DFT results

compound  symmetry  functional  calculated band gap [eV]
Bi2Te4O11  C2/c  DFT-HSE06  4.15